Calculated properties

Task: estimate the PBEsol on HSE06 geometries result for the W-Sc pair (W_Hf–Sc_Hf) in baddeleyite-type HfO2 (charge -1, spin 1, about C1 symmetry, nucleus: Hf with 7 O at 2.05 to 2.25 Å, 3.41 Å from the atom with the most spin).
Answer: Voronoi spin population of the atom 0.009 electrons

Task: estimate the r2SCAN on HSE06 geometries result for a vanadium-on-Si substitution neighboring antisite Si on the C sublattice in 4H-SiC (4H polytype, charge -1, spin 1, on the quasi-cubic site of C and the quasi-cubic site of Si, about C3v symmetry, nucleus: Si with 4 C at 1.89 to 1.91 Å, 4.33 Å from the atom with the most spin).
Answer: Voronoi spin population of the atom 0.006 electrons